Q: What does PBEsol give for a thin film exposing the (100) face of Hf5In2 (parent-cubic {211} orientation, thickness of about 13 Å, with replacement of the outermost hafnium by niobium)?
A: The vacuum work function is 3.94 eV.

Task: estimate the r2SCAN result for a neutral In vacancy (V(In)) in Ni6In2BiSb in P-6m2 (supercell size: 30 atoms).
Answer: D(E) averaged from about 0.4 eV below to about 0.4 eV above EF 0.686 states/eV per atom

Task: estimate the r2SCAN result for Cs2SnCl2I2(100) in I4/mmm (8.3 Å slab).
Answer: conduction band minimum below the vacuum level 2.70 eV

Task: estimate the LDA result for B substituting for C (next to 3 C) in GeSiC3 in Imm2 (1 in 30).
Answer: D(E) averaged from about 0.4 eV below to about 0.4 eV above EF 0.086 states/eV per atom

Task: estimate the PBEsol result for Hf incorporated on the Ca sublattice (Hf(Ca)) (10-fold site) in Ca3SiO in Imma (site fraction 1/18) (remark: doubtful).
Answer: net magnetic moment of the simulation cell (spin only) 0.476 μ_B and largest on-site spin moment 0.101 μ_B

Q: What does LDA give for Ga5AlAs3Sb3 in Pm?
A: The calculated highest occupied to lowest unoccupied eigenvalue gap is 0.000 eV.

Q: What does vdW-DF-cx give for Zn incorporated on the In sublattice (Zn(In)) (12-fold site) in YAgIn5 in P4/mmm (site fraction 1/20) (remark: doubtful: it includes the strain energy of another functional's geometry)?
A: The substitutional energy is 0.10 eV.

Task: estimate the OFR2 result for RuPdGeSi(100) in Pmn21 (9.4 Å slab) (remark: doubtful: it includes the strain energy of another functional's geometry).
Answer: surface energy 1.77 J m⁻²

Q: What does WC give for CrCo5As in P4/mmm (remark: doubtful)?
A: The D(E) averaged from about 0.4 eV below to about 0.4 eV above EF is 1.050 states/eV per atom, the spin polarization ratio near the Fermi energy is -46.38 % and the largest on-site spin moment is 1.147 μ_B.

Q: What does r2SCAN give for uranium monosilicide(010) in Pnma (5.2 Å slab) (remark: doubtful: it includes the strain energy of another functional's geometry)?
A: The surface energy is 1.09 J m⁻².

Task: estimate the SevenNet-0+D3(BJ) (machine-learned potential) result for a free-standing 2D crystal of Sb6Se2Te7 in Cm (1 ML).
Answer: cleavage energy Ecl 0.42 J m⁻²

Task: estimate the HSE06 result for Cu3Au-type MnPt3(311) (4.7 Å slab).
Answer: total magnetic moment per atom 1.30 μ_B/atom

Task: estimate the PBEsol result for a thin film exposing the (311) face of nickel disilicide (thickness ≈ 15 Å, Al substituted for the outermost Si).
Answer: mean NN distance 2.285 Å, thickness between the outermost atoms 13.82 Å and nearest-neighbour distance from a substitution site to the rest of the slab 2.384 Å

Q: What does r²SCAN+SOC give for WMo2Ge6(010) in Immm (8.2 Å slab)?
A: The vacuum work function is 4.54 eV.

Q: What does HSEsol give for Nb2NiSi2 in Immm?
A: The D(E) averaged from about 0.4 eV below to about 0.4 eV above EF is 0.232 states/eV per atom.

Q: What does r²SCAN+D3(BJ)+SOC give for Se incorporated on the P sublattice (Se(P)) (site 2 of 2) in Cd2Sn2P3Sb in C2 (site fraction 1/12) (remark: doubtful: it includes the strain energy of another functional's geometry)?
A: The substitutional energy is -0.04 eV.

Task: estimate the MS-B86bl result for HfPdCuIn in F-43m.
Answer: D(E) averaged from about 0.4 eV below to about 0.4 eV above EF 0.384 states/eV per atom

Q: What does r²SCAN+SOC give for SrCaAu2Zn2(11-20) in P-3m1 (6.8 Å slab)?
A: The vacuum work function is 3.32 eV.

Q: What does r2SCAN give for a neutral Mo vacancy (V(Mo)) (site 2 of 2) in molybdenum mononitride in P63/mmc (supercell of 32 atoms, under nitrogen-rich conditions)?
A: The formation energy E_f is -1.04 eV.

Q: What does r2SCAN give for the (11-20) surface of La2YSc in R3m (3.5 Å film)?
A: The surface energy is 1.01 J m⁻².

Task: estimate the r²SCAN+rVV10 result for a neutral Co-on-Ni antisite (Co(Ni)) in Co2PtNiAl4 in R-3m (32-atom host supercell, chemical potentials taken from the elemental phases) (remark: doubtful: it includes the strain energy of another functional's geometry).
Answer: formation energy E_f 0.28 eV

Q: What does PBEsol give for a neutral P-on-In antisite (P(In)) in InGaAl2P4 in P2221 (supercell size: 32 atoms)?
A: The calculated widest DOS gap near the Fermi level EF is 0.273 eV and the calculated highest occupied to lowest unoccupied eigenvalue gap is 0.000 eV.

Task: estimate the PBEsol result for TiRh2Sn in Immm.
Answer: incompressibility 207 GPa

Q: What does r2SCAN give for Li3Si in Immm?
A: The D(E) averaged from about 0.4 eV below to about 0.4 eV above EF is 0.322 states/eV per atom.